Simulation summary

crystal, symmetry, system, expt., theory, remark, result
Na (sodium), P6_3/mmc, -, "Na (bcc, Im-3m): band gap 0 eV (a metal, no gap)", LDA, -, theoretical electronic band gap 0.00 eV
In2B4N3P3, Amm2, -, -, PET-OMAD-S+D3(BJ) (machine-learned potential), -, V/N 14.2 Å³/atom
LuBiAl2O6, P4/mmm, at 2.5 GPa, -, PBEsol, -, theoretical minimum vertical band gap 2.951 eV
MoAsF, R3m, -, -, LDA, -, electron effective mass 0.83 m_e
Ga6As, R-3m, -, -, PET-OMAD-S (machine-learned potential), -, bulk elastic modulus 44 GPa
Hf3Sn, Fm-3m, -, -, r2SCAN, -, electronic DOS in a window of about ±0.2 eV centered on the Fermi energy 1.475 states/eV per atom; mean magnitude of the group velocity on the Fermi surface 2.267 10⁵ m/s
LuNbO4 (lutetium niobate), P2_1, -, -, WC, doubtful: it includes the strain energy of another functional's geometry, E_f -3.15 eV atom⁻¹
AlCuTi, I4mm, -, -, PBEsol, -, electronic DOS in a window of about ±0.2 eV centered on the Fermi energy 0.710 states/eV per atom; mean magnitude of the group velocity on the Fermi surface 3.024 10⁵ m/s; isotropic shear modulus μ (Hill approximation) 67.92 GPa; Young's modulus E in the Hill approximation 174.1 GPa; second-order elastic constant C11 182.1 GPa; second-order elastic constant C12 103.9 GPa
NbFeAgO4, P4_122, -, -, r2SCAN, -, net magnetic moment μ 0.00 μ_B/atom
TaFeSn2O6, P4/mmm, -, -, PBE, doubtful: it includes the strain energy of another functional's geometry, E_f -1.68 eV atom⁻¹
Ag3Mg, P6_3/mmc, -, -, r2SCAN+SOC, -, theoretical electronic band gap 0.00 eV
orthorhombic magnesium germanium nitride, -, -3% isotropic strain within the (001) plane, -, r2SCAN+rVV10, -, hole effective mass (harmonic mean over directions) 0.679 m_e